Calculated properties

DFT (LDA) gives ZrSiO4 [#166] a formation energy of -2.90 eV per atom. Measurements on ZrSiO4 (zircon, I41/amd) find a formation enthalpy of -2033.4 kJ/mol (298 K).
DFT (LDA) gives Ca4SnGeS6 [#12] a formation energy of -1.69 eV per atom.